{"formula": "Y2HfGeO7", "sg": "Cm", "case": "at 7.5 GPa", "xc": "DFT-r2SCAN", "cell volume per atom [Å³/atom]": 11.7}